DFT results

* amorphous Si3N4 with 4.3 NH2 and 4.3 NH per nm², loss peak (mostly the scissor of NH2 bonded to Si; the lower in wavenumber of 2 such) in the infrared difference spectrum (after less before, reacting groups only, field normal to the surface, 20 cm-1 line width) of the step N-H* + Hf(NMe2)4 → N-Hf(NMe2)3* + HNMe2, 1.2 nm² cell: r²SCAN+rVV10 (remark: not checked against measurements; one small patch, and a learned potential made the glass; the product may have lower forms) infrared (IR) absorption intensity lost per simulation cell, as for one line of the same height 19 km/mol